Relaxed structures from a DFT study of Cu at the Σ3 (111)[1-10] symmetric tilt grain boundary in bcc Ta

They can include metastable forms and reference structures, such as a clean host or a free molecule. Learned potentials proposed many of the starting structures, and made any amorphous part.

A periodic cell (Ta118), relaxed in r2SCAN with the first 15 atoms held:
118
Lattice="9.3474 0 0 4.6737 8.0951 0 0 0 28.5503" pbc="T T T"
Ta 2.171 1.253 0
Ta 7.177 1.253 0
Ta 4.674 2.698 0
Ta 9.347 3.693 0
Ta 4.674 5.588 0
Ta 7.872 6.249 0
Ta 10.823 6.249 0
Ta 0 0 1.422
Ta 4.674 0.102 1.476
Ta 2.425 3.997 1.476
Ta 6.923 3.997 1.476
Ta 0 0 27.129
Ta 4.674 0.102 27.075
Ta 2.425 3.997 27.075
Ta 6.923 3.997 27.075
Ta 9.346 2.571 2.451
Ta 6.899 6.807 2.453
Ta 11.797 6.809 2.456
Ta 4.676 2.698 2.589
Ta 9.346 5.396 2.687
Ta 2.364 1.365 3.307
Ta 6.981 1.37 3.319
Ta 4.677 5.361 3.318
Ta 0 0 4.288
Ta 7.05 4.072 4.307
Ta 11.645 4.065 4.286
Ta 9.344 8.053 4.286
Ta 9.348 2.675 5.242
Ta 6.99 6.76 5.243
Ta 11.691 6.751 5.236
Ta 4.669 2.695 5.32
Ta 9.336 5.391 6.076
Ta 2.322 1.341 6.185
Ta 7.014 1.349 6.184
Ta 4.673 5.4 6.182
Ta 11.668 4.04 7.115
Ta 9.332 8.088 7.115
Ta 0.002 0.004 7.168
Ta 7.011 4.05 7.168
Ta 11.664 6.736 8.047
Ta 9.353 2.699 8.136
Ta 7.011 6.754 8.135
Ta 4.654 2.689 8.151
Ta 7.007 1.341 9.001
Ta 4.662 5.401 9
Ta 9.341 5.394 8.978
Ta 2.321 1.342 9.053
Ta 0.023 0.017 10.002
Ta 4.63 0.011 9.974
Ta 2.322 4.009 9.975
Ta 7.005 4.047 9.972
Ta 11.671 6.742 10.878
Ta 4.668 2.698 11.092
Ta 9.333 2.702 11.094
Ta 7.003 6.738 11.093
Ta 6.997 1.271 11.724
Ta 4.597 5.43 11.724
Ta 9.404 5.433 11.719
Ta 2.327 1.348 11.966
Ta 6.999 4.045 12.753
Ta 11.671 4.122 12.832
Ta 9.402 8.053 12.832
Ta 13.946 8.056 12.834
Ta 7.002 1.598 14.276
Ta 3.932 2.274 14.275
Ta 10.069 2.275 14.274
Ta 4.877 5.272 14.276
Ta 9.117 5.267 14.276
Ta 11.669 6.741 14.271
Ta 7.001 7.589 14.275
Ta 11.671 4.122 15.718
Ta 9.402 8.053 15.717
Ta 13.946 8.056 15.717
Ta 6.999 4.046 15.799
Ta 2.327 1.349 16.584
Ta 6.996 1.271 16.826
Ta 4.595 5.431 16.829
Ta 9.404 5.434 16.833
Ta 4.667 2.699 17.457
Ta 9.332 2.702 17.456
Ta 7.003 6.738 17.458
Ta 11.671 6.744 17.677
Ta 0.022 0.017 18.549
Ta 4.63 0.011 18.576
Ta 2.322 4.009 18.575
Ta 7.005 4.048 18.58
Ta 2.32 1.342 19.498
Ta 7.005 1.343 19.551
Ta 4.661 5.401 19.553
Ta 9.341 5.395 19.574
Ta 4.653 2.69 20.4
Ta 9.352 2.7 20.415
Ta 7.01 6.753 20.416
Ta 11.663 6.737 20.504
Ta 0.001 0.003 21.383
Ta 11.668 4.04 21.436
Ta 7.011 4.05 21.383
Ta 9.331 8.089 21.436
Ta 2.321 1.34 22.366
Ta 7.014 1.349 22.368
Ta 4.673 5.4 22.369
Ta 9.336 5.391 22.475
Ta 4.668 2.695 23.231
Ta 9.348 2.675 23.309
Ta 6.99 6.759 23.308
Ta 11.691 6.751 23.315
Ta 7.049 4.071 24.243
Ta -0.001 0 24.263
Ta 11.644 4.066 24.265
Ta 9.343 8.053 24.265
Ta 2.364 1.365 25.245
Ta 6.981 1.37 25.233
Ta 4.676 5.36 25.233
Ta 9.347 5.396 25.863
Ta 4.675 2.697 25.962
Ta 9.346 2.571 26.099
Ta 6.9 6.806 26.097
Ta 11.798 6.809 26.096

A periodic cell (CuTa117), relaxed in r2SCAN with the first 15 atoms held:
118
Lattice="9.3474 0 0 4.6737 8.0951 0 0 0 28.5503" pbc="T T T"
Ta 2.171 1.253 0
Ta 7.177 1.253 0
Ta 4.674 2.698 0
Ta 9.347 3.693 0
Ta 4.674 5.588 0
Ta 7.872 6.249 0
Ta 10.823 6.249 0
Ta 0 0 1.422
Ta 4.674 0.102 1.476
Ta 2.425 3.997 1.476
Ta 6.923 3.997 1.476
Ta 0 0 27.129
Ta 4.674 0.102 27.075
Ta 2.425 3.997 27.075
Ta 6.923 3.997 27.075
Ta 9.348 2.571 2.465
Ta 6.899 6.808 2.467
Ta 11.795 6.807 2.469
Ta 4.674 2.695 2.601
Ta 9.346 5.395 2.676
Ta 2.369 1.366 3.332
Ta 6.979 1.369 3.336
Ta 4.675 5.356 3.335
Ta 7.048 4.067 4.322
Ta 11.65 4.065 4.31
Ta 4.675 8.094 4.293
Ta 9.347 8.054 4.311
Ta 9.351 2.671 5.267
Ta 6.989 6.76 5.267
Ta 11.704 6.755 5.265
Ta 4.671 2.695 5.356
Ta 9.346 5.394 6.099
Ta 2.332 1.344 6.223
Ta 7.013 1.348 6.218
Ta 4.675 5.395 6.217
Ta 0.005 0.001 7.18
Ta 4.664 0.001 7.162
Ta 2.334 4.036 7.162
Ta 7.014 4.048 7.176
Ta 9.359 2.691 8.14
Ta 11.679 6.742 8.099
Ta 7.01 6.757 8.138
Ta 4.658 2.687 8.232
Ta 9.352 5.396 8.977
Ta 2.314 1.334 9.116
Ta 7.014 1.334 9.062
Ta 4.664 5.404 9.061
Ta 0.002 -0.001 10.046
Ta 4.653 0.026 10.023
Ta 2.35 4.014 10.023
Ta 6.987 4.032 10.006
Ta 9.377 2.69 11.049
Ta 11.654 6.726 10.966
Ta 7.019 6.772 11.049
Ta 4.649 2.681 11.375
Ta 9.341 5.391 11.705
Ta 7.072 1.288 11.818
Ta 4.653 5.476 11.819
Ta 2.233 1.286 12.086
Ta 7.054 4.068 12.807
Ta 11.585 4.069 12.851
Ta 9.32 7.991 12.852
Ta 13.937 8.044 12.87
Ta 6.185 1.8 14.275
Cu 3.505 2.019 14.276
Ta 9.255 2.482 14.275
Ta 4.655 4.449 14.275
Ta 9.293 5.359 14.276
Ta 6.781 6.766 14.275
Ta 11.744 6.775 14.273
Ta 7.054 4.068 15.744
Ta 11.586 4.07 15.7
Ta 9.321 7.992 15.699
Ta 13.937 8.044 15.68
Ta 2.231 1.286 16.464
Ta 7.072 1.289 16.733
Ta 4.654 5.476 16.732
Ta 9.341 5.391 16.847
Ta 4.647 2.681 17.176
Ta 9.376 2.689 17.502
Ta 7.019 6.771 17.501
Ta 11.654 6.726 17.584
Ta 4.653 0.025 18.528
Ta 2.351 4.013 18.527
Ta 6.989 4.032 18.545
Ta 4.675 8.094 18.505
Ta 2.314 1.333 19.434
Ta 7.014 1.334 19.489
Ta 4.664 5.403 19.489
Ta 9.352 5.396 19.574
Ta 4.657 2.686 20.319
Ta 9.358 2.69 20.411
Ta 7.009 6.756 20.412
Ta 11.678 6.741 20.452
Ta 0.004 0 21.371
Ta 4.663 0 21.388
Ta 2.333 4.035 21.388
Ta 7.013 4.047 21.375
Ta 2.332 1.343 22.328
Ta 7.013 1.347 22.333
Ta 4.674 5.394 22.334
Ta 9.347 5.394 22.452
Ta 4.67 2.694 23.195
Ta 9.35 2.67 23.284
Ta 6.989 6.759 23.283
Ta 11.703 6.755 23.287
Ta 7.045 4.066 24.229
Ta 11.648 4.065 24.241
Ta 9.346 8.054 24.24
Ta 4.674 8.093 24.257
Ta 2.368 1.365 25.219
Ta 6.978 1.368 25.215
Ta 4.674 5.355 25.216
Ta 4.673 2.694 25.949
Ta 9.347 5.395 25.874
Ta 9.347 2.57 26.085
Ta 6.899 6.807 26.083
Ta 11.795 6.807 26.082

A periodic cell (CuTa117), relaxed in r2SCAN with the first 15 atoms held:
118
Lattice="9.3474 0 0 4.6737 8.0951 0 0 0 28.5503" pbc="T T T"
Ta 2.171 1.253 0
Ta 7.177 1.253 0
Ta 4.674 2.698 0
Ta 9.347 3.693 0
Ta 4.674 5.588 0
Ta 7.872 6.249 0
Ta 10.823 6.249 0
Ta 0 0 1.422
Ta 4.674 0.102 1.476
Ta 2.425 3.997 1.476
Ta 6.923 3.997 1.476
Ta 0 0 27.129
Ta 4.674 0.102 27.075
Ta 2.425 3.997 27.075
Ta 6.923 3.997 27.075
Ta 9.352 2.573 2.456
Ta 6.904 6.811 2.457
Ta 11.797 6.808 2.459
Ta 4.681 2.699 2.597
Ta 9.35 5.398 2.68
Ta 2.375 1.371 3.318
Ta 6.986 1.369 3.322
Ta 4.68 5.362 3.321
Ta 0.008 0.003 4.279
Ta 7.055 4.072 4.306
Ta 11.659 4.071 4.302
Ta 9.356 8.06 4.303
Ta 9.359 2.676 5.247
Ta 6.997 6.764 5.247
Ta 11.716 6.762 5.248
Ta 4.685 2.703 5.343
Ta 9.356 5.401 6.071
Ta 2.351 1.355 6.194
Ta 7.023 1.355 6.199
Ta 4.687 5.4 6.197
Ta 0.018 0.009 7.15
Ta 4.685 0.006 7.139
Ta 2.35 4.051 7.139
Ta 7.026 4.055 7.149
Ta 9.364 2.709 8.103
Ta 7.028 6.753 8.102
Ta 11.695 6.75 8.087
Ta 4.693 2.707 8.218
Ta 7.051 1.343 9.047
Ta 4.69 5.431 9.047
Ta 9.36 5.402 8.951
Ta 2.338 1.349 9.051
Ta 0.031 0.015 10.019
Ta 4.693 0.047 9.981
Ta 2.388 4.038 9.981
Ta 6.993 4.035 9.988
Ta 11.662 6.731 10.93
Ta 9.384 2.738 10.994
Ta 7.065 6.754 10.994
Ta 4.7 2.71 11.545
Ta 9.345 5.394 11.701
Ta 7.148 1.312 11.816
Ta 4.712 5.528 11.815
Ta 2.273 1.311 11.859
Ta 0.027 0.011 12.84
Ta 7.12 4.106 12.823
Ta 11.624 4.129 12.784
Ta 9.391 7.997 12.785
Cu 11.785 6.801 13.824
Ta 6.243 1.838 14.29
Ta 3.314 1.909 14.27
Ta 9.386 2.477 14.306
Ta 4.718 4.483 14.289
Ta 9.36 5.397 14.292
Ta 6.844 6.88 14.307
Ta 7.104 4.098 15.738
Ta 13.843 7.988 15.658
Ta 11.61 4.143 15.756
Ta 9.397 7.977 15.755
Ta 2.175 1.253 16.616
Ta 7.088 1.336 16.791
Ta 4.703 5.465 16.79
Ta 9.294 5.365 16.876
Ta 4.626 2.668 17.011
Ta 9.348 2.696 17.563
Ta 7.011 6.743 17.563
Ta 11.614 6.702 17.589
Ta 14 8.081 18.521
Ta 4.636 0.019 18.557
Ta 2.337 4.001 18.557
Ta 6.963 4.017 18.575
Ta 2.294 1.322 19.479
Ta 7.007 1.316 19.521
Ta 4.644 5.406 19.521
Ta 9.332 5.386 19.615
Ta 4.655 2.686 20.334
Ta 9.334 2.686 20.447
Ta 6.993 6.739 20.448
Ta 11.662 6.731 20.462
Ta 7.001 4.041 21.409
Ta 11.668 4.031 21.405
Ta 9.327 8.087 21.405
Ta 14.01 8.087 21.399
Ta 2.326 1.341 22.355
Ta 6.999 1.34 22.357
Ta 4.661 5.386 22.358
Ta 9.337 5.389 22.484
Ta 4.662 2.69 23.206
Ta 9.341 2.665 23.302
Ta 6.979 6.755 23.302
Ta 11.695 6.751 23.304
Ta 7.038 4.062 24.245
Ta 11.643 4.062 24.248
Ta 9.341 8.052 24.248
Ta 14.013 8.089 24.27
Ta 2.363 1.363 25.228
Ta 6.974 1.364 25.233
Ta 4.669 5.355 25.234
Ta 9.346 5.395 25.87
Ta 4.67 2.693 25.953
Ta 9.345 2.57 26.093
Ta 6.898 6.806 26.092
Ta 11.793 6.806 26.093

A slab (CuTa117), relaxed in r2SCAN with the first 15 atoms held:
118
Lattice="9.3474 0 0 4.6737 8.0951 0 0 0 40.89" pbc="T T F"
Ta 4.674 0.081 19.424
Ta 2.422 3.983 19.418
Ta 6.926 3.983 19.418
Ta 4.675 8.084 19.473
Ta 2.164 1.237 20.904
Ta 7.184 1.237 20.904
Ta 4.674 2.682 20.896
Ta 9.348 3.675 20.901
Ta 4.674 5.579 20.894
Ta 7.875 6.229 20.901
Ta 10.821 6.229 20.901
Ta 4.675 8.074 22.334
Ta 4.674 0.076 22.375
Ta 2.42 3.981 22.373
Ta 6.929 3.981 22.373
Ta 4.674 5.307 6.483
Ta 9.348 5.307 6.49
Ta 7.009 6.76 7.215
Ta 11.687 6.761 7.216
Ta 4.674 2.616 7.27
Ta 9.349 2.62 7.26
Ta 7.01 4.099 8.018
Ta 11.686 4.1 8.018
Ta 9.348 7.944 8.065
Ta 4.674 7.951 8.065
Ta 2.339 1.347 8.827
Ta 7.01 1.347 8.827
Ta 4.674 5.33 9.091
Ta 9.348 5.332 9.099
Ta 4.674 2.65 9.928
Ta 9.348 2.653 9.919
Ta 7.012 6.735 9.986
Ta 11.684 6.736 9.986
Ta 2.334 4 10.902
Ta 7.015 4 10.901
Ta 4.674 8.086 10.88
Ta 9.348 8.076 10.905
Ta 2.33 1.312 11.829
Ta 7.018 1.311 11.829
Ta 4.674 5.392 11.871
Ta 9.348 5.386 11.89
Ta 4.674 2.673 12.767
Ta 9.348 2.685 12.774
Ta 7.021 6.729 12.823
Ta 11.675 6.729 12.823
Ta 4.674 8.081 13.707
Ta 2.33 4.032 13.751
Ta 7.019 4.031 13.751
Ta 9.348 8.07 13.76
Ta 2.327 1.33 14.699
Ta 7.021 1.33 14.699
Ta 4.674 5.386 14.714
Ta 9.348 5.376 14.824
Ta 4.674 2.676 15.589
Ta 9.348 2.66 15.663
Ta 6.998 6.742 15.667
Ta 11.698 6.742 15.667
Ta 7.049 4.051 16.594
Ta 11.647 4.051 16.594
Ta 9.348 8.034 16.608
Ta 4.674 8.079 16.6
Ta 2.366 1.349 17.575
Ta 6.982 1.349 17.575
Ta 4.674 5.347 17.575
Ta 9.348 5.382 18.202
Ta 4.674 2.681 18.311
Ta 9.348 2.558 18.444
Ta 6.9 6.794 18.448
Ta 11.796 6.794 18.449
Ta 9.348 2.55 23.358
Ta 6.9 6.788 23.36
Ta 11.796 6.788 23.359
Ta 4.675 2.676 23.487
Ta 9.348 5.375 23.596
Ta 2.369 1.345 24.22
Ta 6.98 1.345 24.22
Ta 4.674 5.338 24.221
Ta 7.051 4.049 25.191
Ta 11.645 4.049 25.191
Ta 9.348 8.028 25.192
Ta 4.675 8.073 25.198
Ta 9.348 2.662 26.146
Ta 6.999 6.731 26.146
Ta 11.698 6.731 26.145
Ta 4.675 2.676 26.2
Ta 9.348 5.375 26.995
Ta 2.329 1.321 27.1
Ta 7.02 1.322 27.1
Ta 4.674 5.384 27.099
Ta 7.029 4.035 28.037
Ta 11.667 4.035 28.037
Ta 9.348 8.051 28.04
Ta 4.674 8.072 28.086
Ta 4.675 2.675 28.979
Ta 9.348 2.667 29.009
Ta 7.002 6.728 29.011
Ta 11.694 6.728 29.011
Ta 9.348 5.373 29.898
Ta 2.314 1.311 29.966
Ta 7.035 1.312 29.966
Ta 4.674 5.399 29.966
Ta 2.342 4.018 30.852
Ta 7.006 4.019 30.852
Ta 9.349 8.073 30.852
Ta 4.675 8.068 30.961
Ta 4.674 2.671 31.742
Ta 9.349 2.695 31.921
Ta 7.032 6.704 31.918
Ta 11.664 6.704 31.918
Ta 9.348 5.368 32.704
Ta 2.373 1.34 32.806
Ta 6.978 1.343 32.806
Ta 4.673 5.327 32.806
Cu 4.674 8.067 33.395
Ta 4.677 0.021 33.523
Ta 2.382 3.991 33.524
Ta 6.965 3.995 33.524
Ta 4.675 2.667 34.382

A slab (CuTa117), relaxed in r2SCAN with the first 15 atoms held:
118
Lattice="9.3474 0 0 4.6737 8.0951 0 0 0 40.89" pbc="T T F"
Ta 4.674 0.081 19.424
Ta 2.422 3.983 19.418
Ta 6.926 3.983 19.418
Ta 4.675 8.084 19.473
Ta 2.164 1.237 20.904
Ta 7.184 1.237 20.904
Ta 4.674 2.682 20.896
Ta 9.348 3.675 20.901
Ta 4.674 5.579 20.894
Ta 7.875 6.229 20.901
Ta 10.821 6.229 20.901
Ta 4.675 8.074 22.334
Ta 4.674 0.076 22.375
Ta 2.42 3.981 22.373
Ta 6.929 3.981 22.373
Ta 4.674 5.307 6.483
Ta 9.348 5.307 6.49
Ta 7.009 6.76 7.216
Ta 11.686 6.761 7.216
Ta 4.674 2.616 7.27
Ta 9.348 2.62 7.261
Ta 7.01 4.1 8.018
Ta 11.685 4.1 8.018
Ta 9.348 7.944 8.065
Ta 4.674 7.951 8.066
Ta 2.338 1.347 8.827
Ta 7.009 1.347 8.827
Ta 4.674 5.33 9.091
Ta 9.348 5.332 9.099
Ta 4.674 2.65 9.928
Ta 9.348 2.653 9.92
Ta 7.012 6.736 9.986
Ta 11.684 6.736 9.986
Ta 2.333 4 10.902
Ta 7.015 4 10.902
Ta 4.674 8.086 10.88
Ta 9.348 8.076 10.905
Ta 2.33 1.312 11.829
Ta 7.018 1.312 11.829
Ta 4.674 5.392 11.871
Ta 9.348 5.386 11.889
Ta 4.674 2.673 12.768
Ta 9.348 2.685 12.774
Ta 7.021 6.729 12.823
Ta 11.675 6.73 12.823
Ta 4.674 8.081 13.707
Ta 2.329 4.032 13.751
Ta 7.019 4.032 13.751
Ta 9.348 8.07 13.76
Ta 2.327 1.33 14.699
Ta 7.021 1.33 14.699
Ta 4.674 5.386 14.714
Ta 9.348 5.376 14.825
Ta 4.674 2.676 15.589
Ta 9.348 2.66 15.663
Ta 6.997 6.742 15.667
Ta 11.698 6.742 15.667
Ta 7.049 4.051 16.594
Ta 11.646 4.051 16.594
Ta 9.348 8.034 16.608
Ta 4.674 8.079 16.6
Ta 2.366 1.35 17.575
Ta 6.982 1.349 17.575
Ta 4.674 5.347 17.575
Ta 9.348 5.381 18.204
Ta 4.674 2.681 18.308
Ta 9.348 2.558 18.444
Ta 6.9 6.794 18.449
Ta 11.796 6.794 18.448
Ta 9.347 2.546 23.361
Ta 6.899 6.79 23.367
Ta 11.798 6.792 23.362
Ta 4.676 2.675 23.483
Ta 9.348 5.375 23.583
Ta 2.366 1.344 24.226
Ta 6.984 1.344 24.233
Ta 4.674 5.34 24.223
Ta 11.645 4.048 25.184
Ta 7.057 4.052 25.189
Ta 9.348 8.022 25.189
Ta 4.676 8.07 25.205
Ta 4.676 2.673 26.201
Ta 9.351 2.659 26.155
Ta 7 6.73 26.157
Ta 11.698 6.729 26.155
Ta 9.346 5.375 27.01
Ta 2.33 1.317 27.103
Ta 7.019 1.322 27.093
Ta 4.678 5.383 27.1
Ta 7.022 4.028 28.037
Ta 11.67 4.034 28.015
Ta 9.351 8.062 28.037
Ta 4.668 8.076 28.125
Ta 4.658 2.685 28.984
Ta 9.359 2.71 29.015
Ta 7.023 6.717 29.025
Ta 11.662 6.697 29.016
Ta 2.308 1.326 29.945
Ta 7.019 1.322 29.924
Ta 4.658 5.398 29.943
Ta 9.337 5.38 29.953
Ta 7.012 4.052 30.86
Ta 11.617 4.061 30.877
Ta 4.671 8.072 30.918
Ta 9.323 8.054 30.86
Ta 4.696 2.66 31.731
Ta 9.3 2.649 31.923
Ta 11.679 6.774 31.924
Ta 6.994 6.73 32.023
Ta 2.363 1.415 32.755
Ta 6.951 1.36 32.785
Ta 4.604 5.301 32.753
Ta 9.423 5.328 32.763
Cu 2.366 4.003 33.406
Ta 6.966 4.13 33.545
Ta 4.787 8.001 33.49
Ta 9.237 8.058 33.546
Ta 4.81 2.595 34.302

A slab (CuTa117, net moment 2.5 μB), relaxed in r2SCAN with the first 15 atoms held:
118
Lattice="9.3474 0 0 4.6737 8.0951 0 0 0 40.89" pbc="T T F"
Ta 4.674 0.081 19.424
Ta 2.422 3.983 19.418
Ta 6.926 3.983 19.418
Ta 4.675 8.084 19.473
Ta 2.164 1.237 20.904
Ta 7.184 1.237 20.904
Ta 4.674 2.682 20.896
Ta 9.348 3.675 20.901
Ta 4.674 5.579 20.894
Ta 7.875 6.229 20.901
Ta 10.821 6.229 20.901
Ta 4.675 8.074 22.334
Ta 4.674 0.076 22.375
Ta 2.42 3.981 22.373
Ta 6.929 3.981 22.373
Ta 9.348 5.375 6.468
Cu 4.674 5.395 6.607
Ta 7.021 6.75 7.226
Ta 11.675 6.75 7.226
Ta 4.674 2.633 7.295
Ta 9.348 2.639 7.308
Ta 7.049 4.093 8.036
Ta 11.647 4.093 8.037
Ta 9.348 7.98 8.049
Ta 4.674 8.005 8.092
Ta 2.351 1.348 8.816
Ta 6.997 1.348 8.816
Ta 4.674 5.329 9.054
Ta 9.348 5.359 9.089
Ta 4.674 2.661 9.915
Ta 9.348 2.667 9.974
Ta 7.009 6.735 9.976
Ta 11.687 6.735 9.976
Ta 2.345 4.022 10.902
Ta 7.003 4.022 10.901
Ta 4.674 8.078 10.863
Ta 9.348 8.08 10.901
Ta 2.326 1.321 11.816
Ta 7.022 1.321 11.816
Ta 4.674 5.397 11.885
Ta 9.348 5.386 11.886
Ta 4.674 2.672 12.771
Ta 9.348 2.686 12.789
Ta 7.022 6.733 12.826
Ta 11.673 6.733 12.826
Ta 2.328 4.033 13.747
Ta 7.021 4.033 13.747
Ta 4.674 8.085 13.704
Ta 9.348 8.074 13.751
Ta 2.329 1.331 14.694
Ta 7.019 1.331 14.694
Ta 4.674 5.388 14.708
Ta 9.348 5.381 14.823
Ta 4.674 2.679 15.589
Ta 9.348 2.661 15.661
Ta 6.996 6.743 15.668
Ta 11.7 6.743 15.668
Ta 7.051 4.053 16.595
Ta 11.644 4.053 16.595
Ta 9.348 8.034 16.604
Ta 4.674 8.082 16.601
Ta 2.366 1.35 17.573
Ta 6.982 1.35 17.573
Ta 4.674 5.346 17.572
Ta 9.348 5.381 18.206
Ta 4.674 2.682 18.309
Ta 9.348 2.557 18.445
Ta 6.9 6.793 18.447
Ta 11.797 6.793 18.447
Ta 9.348 2.546 23.363
Ta 6.897 6.79 23.364
Ta 11.799 6.79 23.364
Ta 4.674 2.676 23.483
Ta 9.348 5.375 23.583
Ta 2.366 1.344 24.229
Ta 6.983 1.344 24.229
Ta 4.674 5.341 24.227
Ta 7.055 4.052 25.186
Ta 11.641 4.052 25.186
Ta 9.348 8.024 25.186
Ta 4.674 8.073 25.204
Ta 4.674 2.676 26.197
Ta 9.348 2.663 26.156
Ta 7 6.731 26.156
Ta 11.697 6.731 26.156
Ta 9.348 5.374 27.009
Ta 2.329 1.322 27.103
Ta 7.02 1.322 27.103
Ta 4.674 5.383 27.1
Ta 7.025 4.035 28.025
Ta 11.671 4.034 28.025
Ta 9.348 8.056 28.025
Ta 4.674 8.073 28.125
Ta 4.674 2.676 28.974
Ta 9.348 2.699 29.025
Ta 7.029 6.713 29.026
Ta 11.666 6.713 29.026
Ta 2.324 1.315 29.934
Ta 7.025 1.317 29.935
Ta 4.674 5.387 29.935
Ta 9.348 5.372 29.948
Ta 2.327 4.025 30.855
Ta 7.021 4.026 30.854
Ta 4.674 8.068 30.926
Ta 9.348 8.056 30.854
Ta 4.674 2.671 31.745
Ta 9.348 2.641 31.99
Ta 6.988 6.729 31.99
Ta 11.707 6.73 31.99
Ta 2.414 1.364 32.775
Ta 6.935 1.366 32.775
Ta 4.673 5.28 32.776
Ta 9.348 5.368 32.751
Ta 2.338 4.016 33.547
Ta 7.008 4.021 33.547
Ta 4.674 8.066 33.492
Ta 9.35 8.068 33.547
Ta 4.674 2.668 34.381

A slab (CuTa117, net moment 0.4 μB), relaxed in r2SCAN with the first 15 atoms held:
118
Lattice="9.3474 0 0 4.6737 8.0951 0 0 0 40.89" pbc="T T F"
Ta 4.674 0.081 19.424
Ta 2.422 3.983 19.418
Ta 6.926 3.983 19.418
Ta 4.675 8.084 19.473
Ta 2.164 1.237 20.904
Ta 7.184 1.237 20.904
Ta 4.674 2.682 20.896
Ta 9.348 3.675 20.901
Ta 4.674 5.579 20.894
Ta 7.875 6.229 20.901
Ta 10.821 6.229 20.901
Ta 4.675 8.074 22.334
Ta 4.674 0.076 22.375
Ta 2.42 3.981 22.373
Ta 6.929 3.981 22.373
Ta 4.674 5.307 6.483
Ta 9.348 5.307 6.49
Ta 7.009 6.76 7.215
Ta 11.687 6.76 7.216
Ta 4.674 2.616 7.27
Ta 9.348 2.62 7.261
Ta 7.01 4.099 8.018
Ta 11.685 4.099 8.018
Ta 9.348 7.944 8.065
Ta 4.674 7.951 8.065
Ta 2.339 1.347 8.827
Ta 7.009 1.347 8.827
Ta 4.674 5.33 9.091
Ta 9.348 5.332 9.099
Ta 4.674 2.65 9.928
Ta 9.348 2.653 9.92
Ta 7.012 6.735 9.986
Ta 11.684 6.736 9.986
Ta 2.334 4 10.902
Ta 7.015 4 10.902
Ta 4.674 8.085 10.88
Ta 9.348 8.076 10.905
Ta 2.33 1.311 11.829
Ta 7.018 1.311 11.829
Ta 4.674 5.392 11.871
Ta 9.348 5.386 11.889
Ta 4.674 2.673 12.768
Ta 9.348 2.685 12.774
Ta 7.021 6.729 12.823
Ta 11.675 6.729 12.823
Ta 4.674 8.081 13.707
Ta 2.33 4.031 13.751
Ta 7.019 4.031 13.751
Ta 9.348 8.07 13.76
Ta 2.327 1.33 14.699
Ta 7.021 1.33 14.699
Ta 4.674 5.386 14.714
Ta 9.348 5.376 14.824
Ta 4.674 2.676 15.59
Ta 9.348 2.659 15.664
Ta 6.998 6.742 15.667
Ta 11.698 6.742 15.667
Ta 7.049 4.051 16.593
Ta 11.646 4.051 16.593
Ta 9.348 8.034 16.608
Ta 4.674 8.079 16.599
Ta 2.366 1.349 17.575
Ta 6.982 1.349 17.575
Ta 4.674 5.347 17.575
Ta 9.348 5.382 18.204
Ta 4.674 2.681 18.31
Ta 9.348 2.558 18.445
Ta 6.9 6.794 18.449
Ta 11.796 6.794 18.449
Ta 9.348 2.549 23.363
Ta 6.899 6.789 23.364
Ta 11.797 6.789 23.363
Ta 4.675 2.676 23.488
Ta 9.348 5.376 23.581
Ta 2.366 1.344 24.23
Ta 6.982 1.344 24.229
Ta 4.674 5.341 24.229
Ta 7.053 4.049 25.189
Ta 11.644 4.049 25.189
Ta 9.348 8.027 25.191
Ta 4.675 8.073 25.203
Ta 9.348 2.65 26.154
Ta 4.675 2.676 26.209
Ta 6.988 6.737 26.153
Ta 11.708 6.737 26.153
Ta 9.348 5.376 26.973
Ta 2.333 1.324 27.11
Ta 7.016 1.324 27.11
Ta 4.675 5.378 27.108
Ta 7.033 4.038 28.033
Ta 11.663 4.038 28.033
Ta 9.348 8.048 28.034
Ta 4.675 8.073 28.117
Ta 4.675 2.675 28.967
Ta 9.348 2.688 29.034
Ta 7.021 6.718 29.033
Ta 11.676 6.718 29.033
Ta 9.348 5.372 29.848
Ta 2.311 1.31 29.946
Ta 7.038 1.31 29.946
Ta 4.675 5.403 29.945
Ta 2.329 4.027 30.836
Ta 7.02 4.027 30.836
Ta 9.348 8.061 30.836
Ta 4.675 8.069 30.932
Ta 4.675 2.675 31.75
Ta 9.348 2.656 31.985
Ta 6.999 6.727 31.987
Ta 11.698 6.727 31.987
Cu 9.348 5.37 32.478
Ta 2.411 1.366 32.794
Ta 6.938 1.366 32.794
Ta 4.675 5.287 32.796
Ta 7.041 4.038 33.474
Ta 11.656 4.038 33.474
Ta 9.348 8.037 33.473
Ta 4.675 8.065 33.504
Ta 4.675 2.676 34.349
